formula & space group & functional & elongation of the crystal's equilibrium form & flatness of the minimum-surface-energy crystal shape & area fraction of the dominant facet family in the Wulff shape [%] & average surface energy of the equilibrium crystal shape [J/m²] & 5 nm particle formation energy [eV atom⁻¹] & Wulff shape sphericity Ψ \\
\hline
Al2TeSe4 & I4/m & r2SCAN+rVV10 & 1.42 & 1 & 35 & 0.41 & -0.633 & 0.93 \\